compound  space group  functional  remark  energy of mixing from ZrS2 and ZrSe2 in the P21/c structure [meV/atom]
triclinic Zr$_{4}$Se$_{5}$S$_{3}$  P1  rev-vdW-DF2  doubtful: it includes the strain energy of another functional's geometry  15.41